Calculated properties

Calculations on ZnO:Si (P63mc, [Si] = 2.6×10²¹ cm⁻³, 6.25% of Zn sites) (periodic array of neutral dopants, at the undoped r2SCAN lattice, no spin-orbit coupling) with LAK on r2SCAN geometries (remark: not checked against measurements) yield a doping-induced shift of the lowest sublevel of the split valence band edge of -0.694 eV, a spectral weight of the lowest sublevel of the split valence band edge of 8 %, a change in energy with doping of the next-to-lowest level arising from valence band edge splitting of -0.039 eV and a spectral weight of the second-lowest VBM-derived level of 67 %.
With HSE06 on r2SCAN geometries, we obtain for hexagonal SiC (4H, P6₃mc) with 3.0×10²¹ Al atoms/cm³ occupying 6.25% of the Si positions (periodic array of neutral dopants, site beside 4 C (hexagonal), at the undoped r2SCAN lattice, site symmetry 3m, no spin-orbit coupling) (remark: not checked against measurements; another form is close in energy, and other methods may prefer it) a doping-induced shift of the lowest sublevel of the split valence band edge of -0.357 eV, a spectral weight of the lowest sublevel of the split valence band edge of 22 %, a change in energy with doping of the next-to-lowest level arising from valence band edge splitting of 0.346 eV and a spectral weight of the second-lowest VBM-derived level of 76 %.
Calculations on N-doped 2H-WS2 (P63/mmc, 6.25% of S sites substituted, 2.3×10²¹ cm⁻³) (bulk layered crystal, periodic array of neutral dopants, at the undoped r2SCAN+rVV10 lattice, no spin-orbit coupling) with TASK on r2SCAN+rVV10 geometries (remark: not checked against measurements; its carriers are neither clearly free nor bound; the valence band edge is ill-defined) yield a doping-induced shift of the lowest sublevel of the split valence band edge of -0.514 eV, a spectral weight of the lowest sublevel of the split valence band edge of 42 %, a change in energy with doping of the next-to-lowest level arising from valence band edge splitting of 0.840 eV and a spectral weight of the second-lowest VBM-derived level of 49 %.
With LAK on r2SCAN geometries, we obtain for Sn-doped 3C-SiC (F-43m) with 3.7% of the C sites substituted (1.8×10²¹ cm⁻³) (periodic array of neutral dopants, at the undoped r2SCAN lattice, no spin-orbit coupling) (remark: not checked against measurements; the valence band edge is ill-defined) a doping-induced shift of the lowest sublevel of the split valence band edge of -0.280 eV, a spectral weight of the lowest sublevel of the split valence band edge of 74 %, a change in energy with doping of the next-to-lowest level arising from valence band edge splitting of 1.544 eV and a spectral weight of the second-lowest VBM-derived level of 19 %.
Calculations on β-phase Ga2O3 (C2/m) at a doping level of 1.6×10²¹ cm⁻³ (Si substituting for 4.17% of the Ga atoms) (periodic array of neutral dopants, site beside 4 O, at the undoped r2SCAN lattice, site symmetry m, no spin-orbit coupling) with TASK on r2SCAN geometries (remark: not checked against measurements) yield a doping-induced shift of the lowest sublevel of the split valence band edge of -0.244 eV, a spectral weight of the lowest sublevel of the split valence band edge of 7 %, a change in energy with doping of the next-to-lowest level arising from valence band edge splitting of -0.065 eV, a spectral weight of the second-lowest VBM-derived level of 33 %, a shift on doping of the third-lowest level into which the valence band edge splits of -0.007 eV and a spectral weight of the third-lowest level into which the valence band edge splits of 53 %.
With r²SCAN, we obtain for Si3Ge:In (P-4m2, [In] = 7.5×10²⁰ cm⁻³, 2.08% of Si sites) (ordered alloy, periodic array of neutral dopants, site beside 2 Si and 2 Ge, at the undoped r2SCAN lattice, site symmetry mm2, no spin-orbit coupling) (remark: not checked against measurements; another form is close in energy, and other methods may prefer it) a doping-induced shift of the lowest sublevel of the split valence band edge of 0.129 eV, a spectral weight of the lowest sublevel of the split valence band edge of 46 %, a change in energy with doping of the next-to-lowest level arising from valence band edge splitting of 0.174 eV and a spectral weight of the second-lowest VBM-derived level of 44 %.
Calculations on hexagonal SiC (4H, P6₃mc) with 3.0×10²¹ B atoms/cm³ occupying 6.25% of the Si positions (periodic array of neutral dopants, site beside 4 C (hexagonal), at the undoped r2SCAN lattice, site symmetry 3m, no spin-orbit coupling) with HSE06 on r2SCAN geometries (remark: not checked against measurements; another form is close in energy, and other methods may prefer it) yield a doping-induced shift of the lowest sublevel of the split valence band edge of -0.371 eV, a spectral weight of the lowest sublevel of the split valence band edge of 12 %, a change in energy with doping of the next-to-lowest level arising from valence band edge splitting of 0.449 eV and a spectral weight of the second-lowest VBM-derived level of 85 %.
Calculations on Ge-substituted InP (F-43m, P-site dopant fraction 6.25%, dopant concentration 1.2×10²¹ cm⁻³) (periodic array of neutral dopants, at the undoped r2SCAN+rVV10 lattice, no spin-orbit coupling) with r²SCAN (remark: not checked against measurements) yield a doping-induced shift of the lowest sublevel of the split valence band edge of -0.583 eV, a spectral weight of the lowest sublevel of the split valence band edge of 14 %, a change in energy with doping of the next-to-lowest level arising from valence band edge splitting of 0.271 eV and a spectral weight of the second-lowest VBM-derived level of 84 %.
With r2SCAN on r2SCAN+rVV10 geometries, we obtain for V-doped 2H-MoSe2 (P63/mmc, 12.5% of Mo sites substituted, 2.0×10²¹ cm⁻³) (bulk layered crystal, periodic array of neutral dopants, at the undoped r2SCAN+rVV10 lattice, no spin-orbit coupling) (remark: not checked against measurements) a ΔE on doping, lowest split VBM level (minority spin) of -0.581 eV, a minority-spin spectral weight of the lowest level of the split valence band edge of 14 %, a doping-induced energy shift of the second-lowest VBM sublevel, minority spin of 0.293 eV and a host VBM character of the second-lowest VBM-derived minority-spin level of 85 %.
With LAK on r2SCAN geometries, we obtain for In2O3 (Ia-3) with Tl on 6.25% of the In sites (1.9×10²¹ cm⁻³) (periodic array of neutral dopants, site beside 6 O, at the undoped r2SCAN lattice, site symmetry 2, no spin-orbit coupling) (remark: not checked against measurements; another form is close in energy, and other methods may prefer it) a doping-induced shift of the lowest sublevel of the split valence band edge of -0.005 eV, a spectral weight of the lowest sublevel of the split valence band edge of 75 %, a change in energy with doping of the next-to-lowest level arising from valence band edge splitting of 0.090 eV and a spectral weight of the second-lowest VBM-derived level of 21 %.
With TASK on r2SCAN geometries, we obtain for In2O3 (cubic, Ia-3) with a substitutional Nb content of 9.5×10²⁰/cm³ (3.12% of In lattice sites) (periodic array of neutral dopants, site beside 6 O, at the undoped r2SCAN lattice, site symmetry 2, no spin-orbit coupling) (remark: not checked against measurements; another form is close in energy, and other methods may prefer it; its carriers are neither clearly free nor bound) a doping-induced shift of the lowest sublevel of the split valence band edge of -0.297 eV, a spectral weight of the lowest sublevel of the split valence band edge of 7 %, a change in energy with doping of the next-to-lowest level arising from valence band edge splitting of -0.061 eV and a spectral weight of the second-lowest VBM-derived level of 82 %.
Calculations on tungsten-doped R3m InGaZnO4 with a dopant concentration of 1.4×10²¹ cm⁻³ (11.1% of the zinc sites) (crystal with Ga and Zn in separate layers, periodic array of neutral dopants, at the undoped r2SCAN lattice, site symmetry m, no spin-orbit coupling) with TASK on r2SCAN geometries (remark: not checked against measurements) yield a dopant-induced shift ΔE of the lowest-lying sublevel of the majority-spin valence-band edge of -0.226 eV, a spectral weight of the lowest majority-spin VBM-derived level of 62 %, a doping-induced shift of the second-lowest level of the split valence band edge (majority spin) of 4.792 eV and a majority-spin spectral weight of the second-lowest level of the split valence band edge of 13 %.
With HSE06 on r2SCAN geometries, we obtain for 4H-SiC (P63mc) with Te on 6.25% of the C sites (3.0×10²¹ cm⁻³) (periodic array of neutral dopants, site beside 4 Si (hexagonal), at the undoped r2SCAN lattice, site symmetry 3m, no spin-orbit coupling) (remark: not checked against measurements; another form is close in energy, and other methods may prefer it; the valence band edge is ill-defined) a doping-induced shift of the lowest sublevel of the split valence band edge of -0.456 eV, a spectral weight of the lowest sublevel of the split valence band edge of 58 %, a change in energy with doping of the next-to-lowest level arising from valence band edge splitting of 1.156 eV and a spectral weight of the second-lowest VBM-derived level of 34 %.
With HSE06 on r2SCAN geometries, we obtain for hexagonal SiC (4H, P6₃mc) with 3.0×10²¹ Bi atoms/cm³ occupying 6.25% of the C positions (periodic array of neutral dopants, site beside 4 Si (hexagonal), at the undoped r2SCAN lattice, site symmetry 3m, no spin-orbit coupling) (remark: not checked against measurements; another form is close in energy, and other methods may prefer it; the valence band edge is ill-defined) a dopant-induced shift ΔE of the lowest-lying sublevel of the majority-spin valence-band edge of -0.401 eV, a spectral weight of the lowest majority-spin VBM-derived level of 67 %, a doping-induced shift of the second-lowest level of the split valence band edge (majority spin) of 2.373 eV and a majority-spin spectral weight of the second-lowest level of the split valence band edge of 20 %.
With LAK on r2SCAN geometries, we obtain for ZnO:Sb (P63mc, [Sb] = 1.2×10²¹ cm⁻³, 2.78% of Zn sites) (periodic array of neutral dopants, at the undoped r2SCAN lattice, site symmetry 3m, no spin-orbit coupling) (remark: not checked against measurements; another form is close in energy, and other methods may prefer it) a doping-induced shift of the lowest sublevel of the split valence band edge of -0.466 eV, a spectral weight of the lowest sublevel of the split valence band edge of 8 %, a change in energy with doping of the next-to-lowest level arising from valence band edge splitting of 0.045 eV and a spectral weight of the second-lowest VBM-derived level of 79 %.
With r²SCAN, we obtain for 4H-SiC (P63mc) with Al on 1.56% of the C sites (7.6×10²⁰ cm⁻³) (periodic array of neutral dopants, site beside 4 Si (hexagonal), at the undoped r2SCAN lattice, site symmetry 3m, no spin-orbit coupling) (remark: not checked against measurements; another form is close in energy, and other methods may prefer it) a dopant-induced shift ΔE of the lowest-lying sublevel of the majority-spin valence-band edge of -0.126 eV, a spectral weight of the lowest majority-spin VBM-derived level of 82 %, a doping-induced shift of the second-lowest level of the split valence band edge (majority spin) of 1.074 eV and a majority-spin spectral weight of the second-lowest level of the split valence band edge of 14 %.
Calculations on B-doped 3C-SiC (F-43m) with 3.12% of the C sites substituted (1.5×10²¹ cm⁻³) (periodic array of neutral dopants, at the undoped r2SCAN lattice, no spin-orbit coupling) with LAK on r2SCAN geometries (remark: not checked against measurements; its carriers are neither clearly free nor bound; the valence band edge is ill-defined) yield a ΔE on doping, lowest split VBM level (minority spin) of -0.441 eV, a minority-spin spectral weight of the lowest level of the split valence band edge of 29 %, a doping-induced energy shift of the second-lowest VBM sublevel, minority spin of 0.354 eV and a host VBM character of the second-lowest VBM-derived minority-spin level of 70 %.
Calculations on InGaZnO4 (R3m) with Se on 6.25% of the O sites (3.1×10²¹ cm⁻³) (crystal with Ga and Zn in separate layers, periodic array of neutral dopants, site beside 1 Ga and 3 Zn, at the undoped r2SCAN lattice, site symmetry 3m, no spin-orbit coupling) with HSE06 on r2SCAN geometries (remark: not checked against measurements; another form is close in energy, and other methods may prefer it; the valence band edge is ill-defined) yield a doping-induced shift of the lowest sublevel of the split valence band edge of -1.154 eV, a spectral weight of the lowest sublevel of the split valence band edge of 11 %, a change in energy with doping of the next-to-lowest level arising from valence band edge splitting of -0.346 eV, a spectral weight of the second-lowest VBM-derived level of 18 %, a shift on doping of the third-lowest level into which the valence band edge splits of 0.982 eV and a spectral weight of the third-lowest level into which the valence band edge splits of 41 %.
Calculations on 4H-SiC (P63mc) with B on 6.25% of the C sites (3.0×10²¹ cm⁻³) (periodic array of neutral dopants, site beside 4 Si (quasi-cubic), at the undoped r2SCAN lattice, site symmetry 3m, no spin-orbit coupling) with HSE06 on r2SCAN geometries (remark: not checked against measurements; another form is close in energy, and other methods may prefer it; its carriers are neither clearly free nor bound; the valence band edge is ill-defined) yield a ΔE on doping, lowest split VBM level (minority spin) of -0.203 eV, a minority-spin spectral weight of the lowest level of the split valence band edge of 56 %, a doping-induced energy shift of the second-lowest VBM sublevel, minority spin of 1.334 eV and a host VBM character of the second-lowest VBM-derived minority-spin level of 38 %.
Calculations on SnO2 (P42/mnm) with Si on 3.12% of the Sn sites (8.6×10²⁰ cm⁻³) (periodic array of neutral dopants, at the undoped r2SCAN lattice, no spin-orbit coupling) with LAK on r2SCAN geometries (remark: not checked against measurements) yield a doping-induced shift of the lowest sublevel of the split valence band edge of -0.185 eV, a spectral weight of the lowest sublevel of the split valence band edge of 17 %, a change in energy with doping of the next-to-lowest level arising from valence band edge splitting of 0.129 eV and a spectral weight of the second-lowest VBM-derived level of 80 %.
Calculations on 2H-WSe2 (P63/mmc) with As on 6.25% of the Se sites (2.0×10²¹ cm⁻³) (bulk layered crystal, periodic array of neutral dopants, at the undoped r2SCAN+rVV10 lattice, no spin-orbit coupling) with r2SCAN on r2SCAN+rVV10 geometries (remark: not checked against measurements) yield a doping-induced shift of the lowest sublevel of the split valence band edge of -0.693 eV, a spectral weight of the lowest sublevel of the split valence band edge of 10 %, a change in energy with doping of the next-to-lowest level arising from valence band edge splitting of 0.216 eV and a spectral weight of the second-lowest VBM-derived level of 88 %.
With r²SCAN, we obtain for hexagonal SiC (4H, P6₃mc) with 1.0×10²¹ Ga atoms/cm³ occupying 2.08% of the C positions (periodic array of neutral dopants, site beside 4 Si (hexagonal), at the undoped r2SCAN lattice, site symmetry 3m, no spin-orbit coupling) (remark: not checked against measurements; another form is close in energy, and other methods may prefer it; the valence band edge is ill-defined) a dopant-induced shift ΔE of the lowest-lying sublevel of the majority-spin valence-band edge of -0.216 eV, a spectral weight of the lowest majority-spin VBM-derived level of 67 %, a doping-induced shift of the second-lowest level of the split valence band edge (majority spin) of 0.775 eV and a majority-spin spectral weight of the second-lowest level of the split valence band edge of 28 %.
With HSE06 on r2SCAN geometries, we obtain for 3C-SiC (F-43m) with Ge on 3.12% of the C sites (1.5×10²¹ cm⁻³) (periodic array of neutral dopants, at the undoped r2SCAN lattice, no spin-orbit coupling) (remark: not checked against measurements; the valence band edge is ill-defined) a doping-induced shift of the lowest sublevel of the split valence band edge of -0.421 eV, a spectral weight of the lowest sublevel of the split valence band edge of 49 %, a change in energy with doping of the next-to-lowest level arising from valence band edge splitting of 0.530 eV and a spectral weight of the second-lowest VBM-derived level of 48 %.
With LAK on r2SCAN geometries, we obtain for Si3Ge:N (P-4m2, [N] = 7.5×10²⁰ cm⁻³, 2.08% of Si sites) (ordered alloy, periodic array of neutral dopants, site beside 4 Si, at the undoped r2SCAN lattice, site symmetry m, no spin-orbit coupling) (remark: not checked against measurements) a dopant-induced shift ΔE of the lowest-lying sublevel of the majority-spin valence-band edge of -0.134 eV, a spectral weight of the lowest majority-spin VBM-derived level of 13 %, a doping-induced shift of the second-lowest level of the split valence band edge (majority spin) of -0.084 eV, a majority-spin spectral weight of the second-lowest level of the split valence band edge of 45 %, a shift on doping of the third-lowest level into which the valence band edge splits (majority spin) of 0.136 eV and a spectral weight of the third-lowest level into which the valence band edge splits (majority spin) of 30 %.
With TASK on r2SCAN geometries, we obtain for heavily silicon-doped In2O3 (Ia-3) with 6.25% indium-site substitution (1.9×10²¹ cm⁻³) (periodic array of neutral dopants, site beside 6 O, at the undoped r2SCAN lattice, site symmetry -3, no spin-orbit coupling) (remark: not checked against measurements; another form is close in energy, and other methods may prefer it) a doping-induced shift of the lowest sublevel of the split valence band edge of -0.288 eV, a spectral weight of the lowest sublevel of the split valence band edge of 12 %, a change in energy with doping of the next-to-lowest level arising from valence band edge splitting of -0.095 eV, a spectral weight of the second-lowest VBM-derived level of 13 %, a shift on doping of the third-lowest level into which the valence band edge splits of 0.062 eV and a spectral weight of the third-lowest level into which the valence band edge splits of 33 %.
With HSE06 on r2SCAN geometries, we obtain for hexagonal SiC (4H, P6₃mc) with 1.3×10²¹ Bi atoms/cm³ occupying 2.78% of the C positions (periodic array of neutral dopants, site beside 4 Si (hexagonal), at the undoped r2SCAN lattice, site symmetry 3m, no spin-orbit coupling) (remark: not checked against measurements; another form is close in energy, and other methods may prefer it; dopant states pin the Fermi level, so the carrier count is an estimate; the valence band edge is ill-defined) a dopant-induced shift ΔE of the lowest-lying sublevel of the majority-spin valence-band edge of -0.251 eV, a spectral weight of the lowest majority-spin VBM-derived level of 69 %, a doping-induced shift of the second-lowest level of the split valence band edge (majority spin) of 0.977 eV and a majority-spin spectral weight of the second-lowest level of the split valence band edge of 24 %.
With HSE06 on r2SCAN geometries, we obtain for germanium-doped R3m InGaZnO4 with a dopant concentration of 3.1×10²¹ cm⁻³ (25% of the zinc sites) (crystal with Ga and Zn in separate layers, periodic array of neutral dopants, at the undoped r2SCAN lattice, no spin-orbit coupling) (remark: not checked against measurements; the valence band edge is ill-defined) a doping-induced shift of the lowest sublevel of the split valence band edge of -0.976 eV, a spectral weight of the lowest sublevel of the split valence band edge of 32 %, a change in energy with doping of the next-to-lowest level arising from valence band edge splitting of -0.369 eV and a spectral weight of the second-lowest VBM-derived level of 27 %.
Calculations on N-doped 3C-SiC (F-43m) with 3.12% of the Si sites substituted (1.5×10²¹ cm⁻³) (periodic array of neutral dopants, at the undoped r2SCAN lattice, site symmetry 3m, no spin-orbit coupling) with r²SCAN (remark: not checked against measurements; the valence band edge is ill-defined) yield a ΔE on doping, lowest split VBM level (minority spin) of -0.619 eV, a minority-spin spectral weight of the lowest level of the split valence band edge of 11 %, a doping-induced energy shift of the second-lowest VBM sublevel, minority spin of -0.010 eV, a host VBM character of the second-lowest VBM-derived minority-spin level of 64 %, a shift on doping of the third-lowest level into which the valence band edge splits (minority spin) of 0.582 eV and a spectral weight of the third-lowest level into which the valence band edge splits (minority spin) of 21 %.
Calculations on GaN:Ge (P63mc, [Ge] = 1.2×10²¹ cm⁻³, 2.78% of N sites) (periodic array of neutral dopants, at the undoped r2SCAN lattice, no spin-orbit coupling) with LAK on r2SCAN geometries (remark: not checked against measurements; the valence band edge is ill-defined) yield a dopant-induced shift ΔE of the lowest-lying sublevel of the majority-spin valence-band edge of -0.132 eV, a spectral weight of the lowest majority-spin VBM-derived level of 75 %, a doping-induced shift of the second-lowest level of the split valence band edge (majority spin) of 1.066 eV and a majority-spin spectral weight of the second-lowest level of the split valence band edge of 18 %.
With HSE06 on r2SCAN geometries, we obtain for GaN:Cd (P63mc, [Cd] = 1.2×10²¹ cm⁻³, 2.78% of Ga sites) (periodic array of neutral dopants, at the undoped r2SCAN lattice, no spin-orbit coupling) (remark: not checked against measurements; its carriers are neither clearly free nor bound; the valence band edge is ill-defined) a ΔE on doping, lowest split VBM level (minority spin) of -0.148 eV, a minority-spin spectral weight of the lowest level of the split valence band edge of 58 %, a doping-induced energy shift of the second-lowest VBM sublevel, minority spin of 0.570 eV and a host VBM character of the second-lowest VBM-derived minority-spin level of 37 %.
Calculations on hexagonal SiC (4H, P6₃mc) with 1.3×10²¹ Sn atoms/cm³ occupying 2.78% of the C positions (periodic array of neutral dopants, site beside 4 Si (hexagonal), at the undoped r2SCAN lattice, site symmetry 3m, no spin-orbit coupling) with HSE06 on r2SCAN geometries (remark: not checked against measurements; another form is close in energy, and other methods may prefer it; the valence band edge is ill-defined) yield a doping-induced shift of the lowest sublevel of the split valence band edge of -0.224 eV, a spectral weight of the lowest sublevel of the split valence band edge of 76 %, a change in energy with doping of the next-to-lowest level arising from valence band edge splitting of 1.407 eV and a spectral weight of the second-lowest VBM-derived level of 17 %.
Calculations on the 4H polytype of SiC (P6₃mc) in which tin occupies 1.56% of the carbon sites (7.6×10²⁰ dopants per cm³) (periodic array of neutral dopants, site beside 4 Si (hexagonal), at the undoped r2SCAN lattice, site symmetry 3m, no spin-orbit coupling) with HSE06 on r2SCAN geometries (remark: not checked against measurements; another form is close in energy, and other methods may prefer it) yield a doping-induced shift of the lowest sublevel of the split valence band edge of -0.147 eV, a spectral weight of the lowest sublevel of the split valence band edge of 80 %, a change in energy with doping of the next-to-lowest level arising from valence band edge splitting of 1.003 eV and a spectral weight of the second-lowest VBM-derived level of 16 %.